trigonal Ta<sub>2</sub>NbC<sub>3</sub> (space group P-3m1), neutral Nb vacancy, simulation box of 24 atoms | PBEsol | DOS near E<sub>F</sub> (about ±0.4 eV) 0.281 states/eV per atom
hexagonal close-packed Ag, (10-10) face, d<sub>slab</sub> = 14.9 Å | revPBE (remark: doubtful) | DOS near E<sub>F</sub> (about ±0.2 eV) 0.267 states/eV per atom
tetragonal ZrO<sub>2</sub>, Hf incorporated on the Zr sublattice, sublattice concentration 1/8 | HSE06@PBE | calculated max. energy gap near E<sub>F</sub> 6.125 eV | calculated HOMO-LUMO energy gap ΔE<sub>HL</sub> 6.125 eV [measured: undoped ZrO2 (tetragonal, P42/nmc): band gap 5.8 eV]
orthorhombic WO<sub>3</sub> (space group Cmcm), Mo incorporated on the W sublattice, sublattice concentration 1/8 | HSE06@PBE | calculated max. energy gap near E<sub>F</sub> 2.964 eV | calculated HOMO-LUMO energy gap ΔE<sub>HL</sub> 2.964 eV [measured: undoped WO3 (phase not stated): band gap 2.7 eV (indirect, approximate)]
beta-Ge<sub>3</sub>N<sub>4</sub>, (0001) face, d<sub>slab</sub> = 6.2 Å | MACE-MPA-0 (machine-learned potential) | E<sub>surf</sub> 1.68 J/m²
trigonal GeSSe (space group P3m1), Sb incorporated on the Ge sublattice, sublattice concentration 1/9 | r2SCAN+D3(BJ) | a 3.528 Å | unit-cell parameter c 6.040 Å | average nearest-neighbor distance at the 6-coordinate dopant site 2.600 Å | per-atom volume change ΔV/V<sub>0</sub> 2.501 %
chalcopyrite CuInSe2 (space group I-42d), neutral Cu-on-In antisite, 32-atom cell, from the pure elements | MACE-MPA-0+D3(BJ) (machine-learned potential) | formation enthalpy 1.05 eV
hexagonal GaP, (11-20) face, d<sub>slab</sub> = 5.8 Å | PBE | E<sub>surf</sub> 0.70 J/m² [measured: GaP (F-43m): surface energy 2 J/m² (single crystal, (111) face, indentation bend fracture)]